First-principles data

Task: estimate the r2SCAN with semicore states result for an In atom (bonded to 5 O at 2.05 to 2.23 Å) in amorphous In-Zn-O with In:Zn = 1:2 (defect-free, melt-quenched sample 4) (remark: such values missed their lab check, which had only other elements; a learned potential made the glass; the sign means little, as η is near 1).
Answer: ¹¹⁵In quadrupolar coupling constant C_Q 249 MHz

Task: estimate the HSE06 on r2SCAN geometries result for an In atom (bonded to 6 O; 3.85 Å from the defect) at interstitial H (charge -1; as a hydroxyl; nearest metals In at 2.4 Å, In at 2.6 Å, Zn at 2.7 Å, Zn at 2.7 Å and In at 2.8 Å) in amorphous In-Zn-O with In:Zn = 2:1 (remark: such values missed their lab check, which had only other elements; a learned potential made the glass; it may ionize in a larger cell; metals trap two of the electrons, and in HSE06 such forms are almost never as stable as charge +1).
Answer: ¹¹⁵In quadrupolar coupling constant C_Q -188 MHz

Task: estimate the LAK on r2SCAN geometries result for an In atom (bonded to 5 O; to 6 O without the defect; 3.93 Å from the defect) at an O vacancy holding two H (charge 0; as two H on metals; the missing O was bonded to 2 In and 2 Ga; nearest metals In at 1.9 Å, Ga at 2.1 Å, In at 2.1 Å, Ga at 2.9 Å and Ga at 3.4 Å) in amorphous In-Ga-O with In:Ga = 2:1 (remark: such values missed their lab check, which had only other elements; a learned potential made the glass; includes a lasting rearrangement of the glass).
Answer: ¹¹⁵In quadrupolar coupling constant C_Q 244 MHz

Q: What does HSE06 on r2SCAN geometries give for an In atom (bonded to 6 O; 3.42 Å from the defect) at interstitial H (charge +1; as a hydroxyl; nearest metals Ga at 2.4 Å, In at 2.5 Å, In at 2.8 Å, In at 2.9 Å and In at 3.0 Å) in a-In–Ga–Zn–O with cation ratio In:Ga:Zn = 3:2:1 (remark: such values missed their lab check, which had only other elements; a learned potential made the glass)?
A: The ¹¹⁵In quadrupolar coupling constant C_Q is 193 MHz.

Task: estimate the HSE06 on r2SCAN geometries result for an In atom (bonded to 5 O; to 4 O without the defect; 3.52 Å from the defect) at interstitial H (charge -1; as a hydroxyl; nearest metals In at 2.6 Å, In at 2.7 Å, In at 2.8 Å, In at 3.5 Å and In at 3.6 Å) in amorphous In2O3 (remark: such values missed their lab check, which had only other elements; a learned potential made the glass; the structure isn't a minimum in HSE06; it may ionize in a larger cell; metals trap two of the electrons, and in HSE06 such forms are almost never as stable as charge +1; includes a lasting rearrangement of the glass; the sign means little, as η is near 1).
Answer: ¹¹⁵In quadrupolar coupling constant C_Q 236 MHz

Task: estimate the DFT-r2SCAN result for an In atom (bonded to 6 O; 2.81 Å from the defect) at interstitial H (charge +1; as a hydroxyl; nearest metals Zn at 2.4 Å, In at 2.6 Å, Zn at 2.7 Å, In at 2.7 Å and In at 2.8 Å) in amorphous In-Zn-O with In:Zn = 5:1 (remark: such values missed their lab check, which had only other elements; a learned potential made the glass).
Answer: ¹¹⁵In quadrupolar coupling constant C_Q -238 MHz and EFG asymmetry parameter η 0.88

Task: estimate the HSE06 on r2SCAN geometries result for an In atom (bonded to 5 O; 2.64 Å from the defect) at interstitial H (charge -1; as a hydroxyl; nearest metals In at 2.6 Å, In at 2.6 Å, In at 2.8 Å, In at 2.9 Å and Zn at 2.9 Å) in a-In–Ga–Zn–O with cation ratio In:Ga:Zn = 10:1:1 (remark: such values missed their lab check, which had only other elements; a learned potential made the glass; metals trap two of the electrons, and in HSE06 such forms are almost never as stable as charge +1; includes a lasting rearrangement of the glass).
Answer: ¹¹⁵In quadrupolar coupling constant C_Q 243 MHz

Q: What does LAK on r2SCAN geometries give for an In atom (bonded to 6 O; to 5 O without the defect; 3.70 Å from the defect) at an O vacancy (charge 0; the missing O was bonded to 4 In; nearest metals In at 1.8 Å, In at 2.1 Å, In at 2.2 Å, In at 2.8 Å and In at 3.5 Å) in a-In–Ga–Zn–O with cation ratio In:Ga:Zn = 4:1:1 (remark: such values missed their lab check, which had only other elements; a learned potential made the glass; includes a lasting rearrangement of the glass)?
A: The ¹¹⁵In quadrupolar coupling constant C_Q is 124 MHz.